First-principles data

Task: estimate the LAK ΔSCF on r2SCAN geometries result for a Ga atom (neighbours O at 1.81, 1.83, 1.84 and 1.89 Å; nearest metal Zn at 3.09 Å; 2.44 Å from the defect) at interstitial H (charge +1; as a hydroxyl; nearest metals Zn at 2.2 Å, Ga at 2.4 Å, In at 2.7 Å, Ga at 2.8 Å and In at 2.9 Å) in a-InGaZnO₄ (remark: not checked against measurements; a learned potential made the glass; without the cell's charged background, about 0.2 eV higher per unit of positive charge).
Answer: core-electron binding energy shift ΔCEBE of Ga 2p from the Ga mean in the defect-free film 0.21 eV